Calculated properties

[DFT-LDA] SnSi5 (I-4m2), at 3 GPa (remark: doubtful: the gap is so narrow that the bands may be crossed or inverted): computed Eg = 0.09 eV
[WC] Cd1 Na1 P1 (P-6m2): computed Eg = 0.00 eV
[HISS+SOC] Cd1 Hg3 Rh2 (Cmmm), -1.5% uniaxial strain along [010]: computed Eg = 0.00 eV
[hybrid DFT (HSE06)] As1 Au3 Te4 (I-42m), +1.5% biaxial strain in the (001) plane: computed Eg = 0.00 eV